DFT results

Within LDA, MgLiAs (space group F4̄3m) (under 20 GPa pressure) is found to have an electron effective mass m* of 0.27 mₑ.
PbFCl-type SrFI was studied in PBEsol, where its electron effective mass m* equals 0.38 mₑ.
TiSi3C4 (space group P-4m2) (-1% biaxial strain in the (001) plane) was studied in PBE (remark: doubtful), where its electron effective mass m* equals 0.83 mₑ.
beta-cristobalite-type GeO₂ (space group I4̄2d) was studied in PBEsol+D3, where its electron effective mass m* equals 0.56 mₑ.
Within LDA, ZB InP is found to have an electron effective mass m* of 0.05 mₑ. Experimentally, InP (F-43m) has an electron mass of 0.077 m_e (conductivity).
Within LDA, WMoSr₂O₈ (space group I4̄) (remark: doubtful) is found to have an electron effective mass m* of 2.99 mₑ.
calcite CaCO₃ was studied in rSCAN, where its electron effective mass m* equals 1.90 mₑ.
Ruddlesden-Popper TiSr₂O₄ ((001)-plane biaxial strain: -3%, cell clamped out of plane) was studied in WC (remark: doubtful), where its electron effective mass m* equals 0.53 mₑ.
Within LDA, rutile-type SiO₂ (under 4 GPa pressure) is found to have an electron effective mass m* of 0.48 mₑ. When SiO2 (amorphous) is measured, the electron mass is 0.5 m_e (film, tunnelling effective mass, thermally grown thin oxide, Fowler-Nordheim tunnelling).
Within rev-vdW-DF2, GaAl₂N₃ (space group I4/mmm) (lattice fixed to that of Sc₂GaN₃) (remark: doubtful) is found to have an electron effective mass m* of 0.35 mₑ.
Within PBEsol, hexagonal Li3P (space group P63/mmc) is found to have an electron effective mass m* of 0.29 mₑ.
Within PBEsol+D3(BJ), AlInPAs (space group Pmm2) (-1% (001) biaxial strain) (remark: doubtful) is found to have an electron effective mass m* of 0.31 mₑ.
Within PBEsol, rock salt SrS (space group Fm3̄m) is found to have an electron effective mass m* of 0.40 mₑ.
Within r2SCAN, rock salt CaS (under 2 GPa pressure) is found to have an electron effective mass m* of 0.40 mₑ.
antifluorite Rb₂Se (space group Fm3̄m) (-2.25% (001) biaxial strain) was studied in PBEsol, where its electron effective mass m* equals 0.31 mₑ.
cubic SrF₂ (-0.75% (110) biaxial strain) was studied in vdW-DF-cx, where its electron effective mass m* equals 0.50 mₑ.
hexagonal La2O2S (space group P-3m1) was studied in LDA (VWN) (remark: doubtful), where its electron effective mass m* equals 0.96 mₑ.
antifluorite Rb₂S (space group Fm3̄m) ((001)-plane biaxial strain: +1.6%, cell clamped out of plane) was studied in PBE+D3(BJ), where its electron effective mass m* equals 0.34 mₑ.
Within r2SCAN, BaSrMg4Sb4 (space group C2/m) (remark: doubtful) is found to have an electron effective mass m* of 0.33 mₑ.
Within PBEsol, ScAlGaN3 (space group P3m1) is found to have an electron effective mass m* of 0.46 mₑ.
Within r2SCAN, greenockite (CdS) (under 1.5 GPa pressure) is found to have an electron effective mass m* of 0.15 mₑ. Experiment gives CdS (P63mc) at ambient pressure an electron mass of 0.21 m_e (average weighted mass).
Within PBEsol, rutile MgF₂ (ε_[001] = +1%, uniaxial) is found to have an electron effective mass m* of 0.52 mₑ.
cubic AlP ((001)-plane biaxial strain: +3%, cell clamped out of plane) was studied in LDA (VWN) (remark: doubtful: the result may have an error that comes from the set-up or the analysis), where its electron effective mass m* equals 0.36 mₑ.
SnHfS₄ (space group I4̄) was studied in GLLB-SC, where its electron effective mass m* equals 0.62 mₑ.